formula; space group; case; functional; E_vac − E_CBM [eV]
Mg₂ZnO₃; -; film with its surfaces parallel to the (001) planes, about 13 Å thick ({100} on the underlying cubic axes), with Hg for the outermost Zn; HLE17; 4.0
BaPbCl₄; P4/mmm, no. 123; (101) slab, 8.2 Å film; HSE06; 3.2
ordered Ga₀.₅Al₀.₅P; R-3m, no. 166; (11-20) slab, 9.6 Å film; PBEsol; 4.4
C; Fd-3m; (111) surface, 8.2 Å film, hydrogen-capped; HSE06; 0.6